| Compound | Symmetry | Theory | Position of the strongest infrared absorption band [cm-1] | Intensity of the strongest IR band [km/mol] | Summed IR intensity ΣI_IR [km/mol] | Highest polar LO phonon frequency [cm-1] |
|---|---|---|---|---|---|---|
| rhombohedral GaMoF6 | No. 148 | r²SCAN+U and HSE06 | 522 | 1007 | 2434 | 648 |